Computed values

Within LDA, rs-MgO (16-f.u. supercell, 1 Mg replaced with Be) ((001) film at +2% biaxial strain, space group Cm, pseudocubic axes a ≤ b) (remark: not checked against measurements; includes local shifts around the defects) is found to have an avg. Mg polar shift ∥ a of 0.021 Å, a mean Mg polar displacement ⟨u_b⟩ of 0.021 Å, an average polar displacement of Mg along c of 0.014 Å and an ionic polarisation using formal charges of 11.8 μC cm⁻².